Computed values

r²SCAN+rVV10 predicts that the reaction O-H* + MoF6 → O-MoF5* + HF at a full inhibitor layer of (dimethylamino)trimethylsilane (bound by SiMe3(NMe2) + H* → SiC3H9* + C2H7N; 2.8 per nm²), less one molecule per cell, on amorphous SiO$_{2}$ with 4.1 OH per 100 Å² of surface (in-plane cell area 1.45 nm²) (remark: one patch of a glass that a learned potential made; the slab has a lower form) has a Bader charge of the reacting O atom at the transition state of -1.38 e, a Bader charge of the reacting H atom at the transition state of 0.70 e, a Bader charge of the reacting Mo atom at the transition state of 3.17 e and a Bader charge of the reacting F atom at the transition state of -0.68 e.